Calculated properties

Q: What does RPBE//rev-vdW-DF2 give for adsorbed CH2CH on Ir(111) with preadsorbed CH3C at 3.9 per nm² (1.03 nm² cell) (remark: the same calculation in rev-vdW-DF2 missed its lab check on clean surfaces)?
A: The formation energy (against CH4(g) and H2(g)) is 2.53 eV.

Task: estimate the RPBE//rev-vdW-DF2 result for Ru(Me-amd)(CO) adsorbed on Ru(0001) precovered with 9.8 O per nm² (1.02 nm² cell, Me-amd: N,N'-dimethylacetamidinate) (remark: the same calculation in rev-vdW-DF2 missed its lab check on clean surfaces).
Answer: formation energy (against Ru(s), CH4(g), NH3(g), H2O(g) and H2(g)) 8.26 eV

Task: estimate the r2SCAN result for V_O near the HfO2/Si(001) interface (2.7 Å into the amorphous HfO2 from interface 1, the upper (001) face of Si against HfO2, at a site bonded to 3 Hf, Fermi level at the VBM of Si, against O2 molecules) (remark: one site in one model; a nearby site is lower; a lower state of another sort isn't counted; not converged with the cell's size; a lower structure may be missing; not checked against measurements).
Answer: formation energy (charge +2) 4.22 eV

Task: estimate the r2SCAN result for interstitial H near the a-Al2O3/a-SiO2 interface (2.5 Å into the amorphous Al2O3 from interface 2, bonded to 1 O at charge +1, bonded to 2 Al at charge -1, Fermi level at the VBM of amorphous Al2O3, against H2 molecules) (remark: one site in one model; not checked against measurements).
Answer: formation energy (charge 0) 2.38 eV and formation energy (charge -1) 3.63 eV

Task: estimate the optB88-vdW//rev-vdW-DF2 result for Mo(C2H4)F5 on Mo(110) (remark: the same calculation in rev-vdW-DF2 missed its lab check; some starts fell apart, so it may be short-lived).
Answer: formation energy (against Mo(s), CH4(g), HF(g) and H2(g)) -3.12 eV

Task: estimate the r2SCAN result for an interstitial H2O (molecular or as 2 OH) in a-In-Ga-Zn-O with In:Ga:Zn = 1:3:6 (at a site beside a void where it rests at charge 0 as two hydroxyls, with O bonded to Ga at 1.86 Å, Ga at 1.90 Å, and O bonded to Zn at 1.97 Å, Zn at 2.04 Å, Zn at 2.07 Å, Fermi level at the conduction band minimum, against water vapour) (remark: a learned potential made the glass; not checked against measurements, and a related check on crystals missed; without dispersion; one site in one model).
Answer: formation energy (charge 0) -1.89 eV

Task: estimate the HISS result for substitutional N on the O site in amorphous Ga-Zn-O (Ga:Zn = 1:2) (at an O site originally bonded to Zn at 1.96 Å, Zn at 1.97 Å, Zn at 1.99 Å, Zn at 2.00 Å, Fermi level at the conduction band minimum, against ½N2 and ½O2) (remark: a learned potential made the glass; not checked against measurements, and a related check on crystals missed; one site in one model).
Answer: formation energy (charge +1) 7.36 eV and formation energy (charge -1) 3.62 eV

Task: estimate the RPBE//rev-vdW-DF2 result for SiCl2I/t-MoSi2(112) (Si-terminated) (remark: the same calculation in rev-vdW-DF2 missed its lab check; some starts fell apart, so it may be short-lived).
Answer: formation energy (against HCl(g), SiH4(g), HI(g) and H2(g)) -2.53 eV

Task: estimate the HISS result for interstitial H near the Si3N4/Al0.25Ga0.75N interfaces on both polar faces (5.4 Å into the amorphous Si3N4 from interface 2, the N face, (000-1), of Al0.25Ga0.75N against Si3N4, bonded to 1 N at charge +1, bonded to 1 Si at charge -1, Fermi level at the VBM of Al0.25Ga0.75N, against H2 molecules) (remark: one site in one model; includes a wider rearrangement of the stack; not converged with the cell's size; not checked against measurements).
Answer: formation energy (charge 0) 1.16 eV

Q: What does HSE06 give for substitutional F on the O site in amorphous In-Ga-O (In:Ga = 1:2) (at an O site originally bonded to Ga at 1.93 Å, Ga at 1.95 Å, Ga at 1.97 Å, In at 2.15 Å, Fermi level at the conduction band minimum, against ½F2 and ½O2) (remark: a learned potential made the glass; not checked against measurements; one site in one model; may include the glass's own relaxation; the ion has left its site, so it's more like an interstitial near a neutral vacancy)?
A: The formation energy (charge -1) is 0.39 eV.

Q: What does r2SCAN+rVV10//rev-vdW-DF2 give for BH on W(110) (remark: the same calculation in rev-vdW-DF2 missed its lab check)?
A: The formation energy (against BH3(g) and H2(g)) is -2.13 eV.

Q: What does RPBE//rev-vdW-DF2 give for CH3CH(CH2)OH adsorbed on Rh(111) (remark: the same calculation in rev-vdW-DF2 missed its lab check)?
A: The formation energy (against CH4(g), H2O(g) and H2(g)) is 3.29 eV.

Q: What does r2SCAN+rVV10//rev-vdW-DF2 give for ZrCp2 adsorbed on Si-terminated ZrSi2(021) (axes c < a < b) (remark: the same calculation in rev-vdW-DF2 missed its lab check)?
A: The formation energy (against Zr(s), CH4(g) and H2(g)) is 9.11 eV.

Task: estimate the r2SCAN result for an interstitial H2O (molecular or as 2 OH) in a-In-Ga-Zn-O with In:Ga:Zn = 4:2:3 (at a site beside a void where it rests at charge 0 as two hydroxyls, with O bonded to In at 2.21 Å, In at 2.24 Å, Zn at 2.44 Å, and O bonded to In at 2.17 Å, In at 2.21 Å, Fermi level at the conduction band minimum, against water vapour) (remark: a learned potential made the glass; not checked against measurements, and a related check on crystals missed; without dispersion; one site in one model).
Answer: formation energy (charge 0) -1.47 eV

Q: What does r2SCAN give for interstitial O near the interface of amorphous HfO2 on amorphous InGaZn4O7 (1.2 Å into the amorphous HfO2 from interface 1, bonded to 2 O at charge +2, bonded to 2 Hf + 1 Zn at charge -2, Fermi level at the VBM of amorphous InGaZn4O7, against O2 molecules) (remark: one site in one model; not checked against measurements)?
A: The formation energy (charge +1) is 0.64 eV.

Q: What does RPBE//rev-vdW-DF2 give for CH3CH2CH2C on the Sc/Si-terminated ScSi(010) surface (c < a < b setting) (remark: the same calculation in rev-vdW-DF2 missed its lab check; the program warned about an electronic state)?
A: The formation energy (against CH4(g) and H2(g)) is 4.36 eV.

Task: estimate the HISS result for Cl interstitial in amorphous InGaZnO4 (at a site where it rests at charge -1 as a chloride ion, with Cl bonded to Ga at 2.35 Å, Zn at 2.54 Å, Fermi level at the conduction band minimum, against ½Cl2) (remark: a learned potential made the glass; not checked against measurements; one site in one model).
Answer: formation energy (charge -1) -1.01 eV

Task: estimate the rev-vdW-DF2 result for Ta(CH3)3(NH2)Cl2 adsorbed on the N-terminated (10-11) surface of ε-TaN (remark: this method missed its lab check; a bond is so stretched that an adsorbate may be little more than its pieces; a pose with a barely broken bond is lower; some starts fell apart, so it may be short-lived).
Answer: formation energy (against Ta(s), CH4(g), HCl(g), NH3(g) and H2(g)) -2.28 eV

Q: What does rev-vdW-DF2 give for CH2CN on Cu(111) (remark: this method missed its lab check)?
A: The formation energy (against CH4(g), NH3(g) and H2(g)) is 3.69 eV.

Q: What does HSE06 (relaxed in HSE06) give for substitutional Cl on the O site in amorphous In-Zn-O (In:Zn = 1:1) (at an O site originally bonded to In at 2.08 Å, In at 2.09 Å, In at 2.26 Å, In at 2.33 Å, Fermi level at the conduction band minimum, against ½Cl2 and ½O2) (remark: a learned potential made the glass; not checked against measurements; one site in one model; includes a lasting rearrangement of the glass)?
A: The formation energy (charge +1) is 1.50 eV.

Task: estimate the HISS result for an interstitial O2 molecule in amorphous In-Ga-Zn oxide (In:Ga:Zn = 5:1:3) (at a site beside a void where it rests at charge 0 as a triplet O2 molecule, with O bonded to no metal, and O bonded to no metal, Fermi level at the conduction band minimum, against O2 gas) (remark: a learned potential made the glass; not checked against measurements, and a related check on crystals missed; without dispersion; one site in one model).
Answer: formation energy (charge 0) 0.68 eV, formation energy (charge -1) 0.11 eV and formation energy (charge -2) -0.05 eV

Task: estimate the HSE06 result for a Si vacancy near the SiO2/4H-SiC interface, with SiO2 on both polar faces (0.7 Å into the 4H-SiC from interface 1, the Si face, (0001), of 4H-SiC against SiO2, at a site bonded to 3 C + 1 O, Fermi level at the VBM of 4H-SiC, against Si) (remark: one site in one model; the defect moves or rebonds away from this site; includes a wider rearrangement of the stack; not checked against measurements).
Answer: formation energy (charge +2) 3.73 eV, formation energy (charge +1) 4.91 eV and formation energy (charge 0) 7.13 eV

Q: What does r2SCAN+rVV10//rev-vdW-DF2 give for a cyclo[CCCCHCHCH] adsorbate on tetragonal WSi2(112) with Si termination (remark: the same calculation in rev-vdW-DF2 missed its lab check)?
A: The formation energy (against CH4(g) and H2(g)) is 7.55 eV.

Q: What does HISS give for single hydrogen atom at an oxygen vacancy site in a-In2O3 (mean over sites, Fermi level at the conduction band minimum, against ½O2 and ½H2) (remark: a learned potential made the glass; not checked against measurements)?
A: The formation energy (charge +1) is 3.01 eV.

Q: What does r2SCAN+rVV10//rev-vdW-DF2 give for atomic P adsorbed on Ni/Si-terminated NiSi(010) (axes b < a < c) (remark: the same calculation in rev-vdW-DF2 missed its lab check)?
A: The formation energy (against PH3(g) and H2(g)) is -1.58 eV.

Task: estimate the r2SCAN+rVV10//rev-vdW-DF2 result for CH3CHCH3/γ-TiAl(110) (Al-terminated) (remark: the same calculation in rev-vdW-DF2 missed its lab check; the slab's lower magnetic state isn't used).
Answer: formation energy (against CH4(g) and H2(g)) 2.11 eV

Task: estimate the HISS result for fluorine interstitial (F_i) in a-In-Ga-Zn-O with In:Ga:Zn = 1:2:1 (at a site where it rests at charge -1 as a fluoride ion, with F bonded to Ga at 2.18 Å, In at 2.19 Å, Zn at 2.49 Å, Fermi level at the conduction band minimum, against ½F2) (remark: a learned potential made the glass; not checked against measurements; one site in one model).
Answer: formation energy (charge -1) -3.69 eV

Q: What does HISS give for an O vacancy near the interface of amorphous Al2O3 on β-Ga2O3(-201) (1.0 Å into the amorphous Al2O3 from interface 2, at a site bonded to 3 Al, Fermi level at the VBM of β-Ga2O3, against O2 molecules) (remark: one site in one model; not checked against measurements)?
A: The formation energy (charge +1) is 2.21 eV and the formation energy (charge 0) is 6.99 eV.

Task: estimate the HSE06 result for N_O in amorphous In-Ga-Zn-O (In:Ga:Zn = 1:1:2) (at an O site originally bonded to Ga at 1.83 Å, Zn at 1.95 Å, Zn at 1.97 Å, Zn at 2.05 Å, Fermi level at the conduction band minimum, against ½N2 and ½O2) (remark: a learned potential made the glass; not checked against measurements, and a related check on crystals missed; a single hole may be bound too weakly; one site in one model).
Answer: formation energy (charge 0) 5.00 eV

Task: estimate the HISS result for self-trapped holes (a peroxide at charge +2) in amorphous In-Ga oxide (In:Ga = 1:5) (on atoms within a few Å of an O site at the top of the valence band, originally bonded to Ga at 1.77 Å, Ga at 1.79 Å, Fermi level at the conduction band minimum, against the perfect film) (remark: a learned potential made the glass; not checked against measurements, and a related check on crystals missed; one site in one model).
Answer: formation energy (charge +2) 5.37 eV

Task: estimate the r2SCAN+rVV10//rev-vdW-DF2 result for Al(N(CH3)2)3F adsorbed on Al/Ir-terminated IrAl(110) (remark: the same calculation in rev-vdW-DF2 missed its lab check).
Answer: formation energy (against Al(s), CH4(g), NH3(g), HF(g) and H2(g)) 1.25 eV

Task: estimate the rev-vdW-DF2 result for SiH3SiH2SiH2 adsorbed on Si-terminated TiSi(210) (axes b < c < a) (remark: this method missed its lab check; an adsorbate has partly split).
Answer: formation energy (against SiH4(g) and H2(g)) -2.34 eV